DFT results

Within r2SCAN+rVV10, fluorine at the selenium position (F_{Se}) in rock-salt lead selenide is found to have a nearest-neighbour F–Pb distance, charge state +1 of 2.52 Å and a displacement of F from the lattice site in charge state +1 of 0.75 Å.